Simulation summary

Compound  Symmetry  Method  Remark  Result
HfGeO4 (hafnium germanate)  I-4m2  PBEsol  -  highest zone-centre vibration of the computed cell 837.8 cm⁻¹
Cu2SiS2Te  Imm2  r²SCAN  -  highest zone-centre vibration of the computed cell 523.7 cm⁻¹
lithium magnesium cadmium antimonide Li2MgCdSb2  P-4m2  PET-MAD-S 1.6 (machine-learned potential)  -  highest zone-centre vibration of the computed cell 322.8 cm⁻¹
B2 ScCu  Pm-3m  PBEsol  -  highest zone-centre vibration of the computed cell 230.9 cm⁻¹; Poisson's ratio (Hill average) 0.308; longitudinal speed of sound in a polycrystal 5.352 km/s; transverse speed of sound in a polycrystal 2.817 km/s; elastic Debye temperature 367.7 K
La2NbAsO8  I-4m2  AM05  -  highest zone-centre vibration of the computed cell 867.3 cm⁻¹
intermetallic NiCu4In  P6/mmm  PET-OMat-S (machine-learned potential)  -  highest zone-centre vibration of the computed cell 240.8 cm⁻¹
ZnInGaTe2Se2  C2  LDA  -  highest zone-centre vibration of the computed cell 230.6 cm⁻¹; energy of mixing from ZnIn2Te2Se2 and ZnGa2Te2Se2 in the C2 structure 6.919 meV/atom
SnGe2Si6C  Cm  PBEsol  -  highest zone-centre vibration of the computed cell 626.5 cm⁻¹; energy of mixing from Ge3Si6C and Sn3Si6C in the Cm structure -31.36 meV/atom
Y2S2Te  Immm  r²SCAN  -  highest zone-centre vibration of the computed cell 318.5 cm⁻¹
La3Au3Sb2AsH3  R3  HSE06  -  highest zone-centre vibration of the computed cell 1326 cm⁻¹; energy of mixing from LaAuAsH and LaAuSbH in the P3m1 structure 2.065 meV/atom
AlGaTeSe2  Cm  rVV10  -  highest zone-centre vibration of the computed cell 312.7 cm⁻¹
intermetallic BaPtCd  Cmcm  PET-MAD-S 1.6 (machine-learned potential)  -  highest zone-centre vibration of the computed cell 149.8 cm⁻¹
Hf2CuAg  Cmm2  PET-MAD-S 1.6 (machine-learned potential)  -  highest zone-centre vibration of the computed cell 169.7 cm⁻¹; energy of mixing from HfCu and HfAg in the P4/nmm structure 20.08 meV/atom
ZrF2 (zirconium(II) fluoride)  R3m  HSE06+D3  -  highest zone-centre vibration of the computed cell 472.1 cm⁻¹
Zr2Ti2CN  Cmmm  PET-MAD-S 1.6 (machine-learned potential)  -  highest zone-centre vibration of the computed cell 619.5 cm⁻¹; energy of mixing from Zr4CN and Ti4CN in the Cmmm structure 10.72 meV/atom
HfTiNbN3  I4mm  SevenNet-l3i5 (machine-learned potential)  -  highest zone-centre vibration of the computed cell 562.6 cm⁻¹
InGaAsP  R3m  GFN1-xTB (tight binding)  -  highest zone-centre vibration of the computed cell 395.3 cm⁻¹
Lu2TaNbO8  I-4  MACE-MPA-0+D3(BJ) (machine-learned potential)  -  highest zone-centre vibration of the computed cell 784.8 cm⁻¹
SbAsN2O2  P1  r²SCAN  -  highest zone-centre vibration of the computed cell 957.4 cm⁻¹; energy of mixing from SbNO and AsNO in the Cc structure -9.640 meV/atom
Al2VAsO8  F-43m  HSE06  -  highest zone-centre vibration of the computed cell 1034 cm⁻¹; energy of mixing from AlVO4 and AlAsO4 in the Fd-3m structure 1.112 meV/atom
Cs4H4SeS3  Cm  r²SCAN  -  highest zone-centre vibration of the computed cell 2660 cm⁻¹
YInI4  C2/m  rVV10  -  highest zone-centre vibration of the computed cell 169.1 cm⁻¹
MgSe  I-4m2  SOGGA  -  highest zone-centre vibration of the computed cell 302.5 cm⁻¹
Ca2MnSeO6  I4/m  PBEsol  not the ground state  highest zone-centre vibration of the computed cell 636.8 cm⁻¹; largest spin moment on one atom 2.536 μB
intermetallic AlCoRhNi  Pmmm  HISS  doubtful  highest zone-centre vibration of the computed cell 333.7 cm⁻¹
Al3InGa2As2P4  C2  HSE06  -  highest zone-centre vibration of the computed cell 438.0 cm⁻¹; energy of mixing from In2GaAsP2 and Al2GaAsP2 in the I-4m2 structure 3.308 meV/atom
BaSr2PbSb2O  I4mm  SevenNet-0 (machine-learned potential)  -  highest zone-centre vibration of the computed cell 250.5 cm⁻¹
B4 magnesium monoxide  -  r²SCAN  -  highest zone-centre vibration of the computed cell 546.6 cm⁻¹
Pb2Se3S  Pm  HSE06  -  highest zone-centre vibration of the computed cell 385.8 cm⁻¹
zinc cadmium sulfide ZnCd3S4  Pm-3m  LDA  -  highest zone-centre vibration of the computed cell 281.6 cm⁻¹
Mg3Zn3S2Se4  Cm  r²SCAN  -  highest zone-centre vibration of the computed cell 362.5 cm⁻¹
RuC2  Immm  MACE-MPA-0 (machine-learned potential)  -  highest zone-centre vibration of the computed cell 1134 cm⁻¹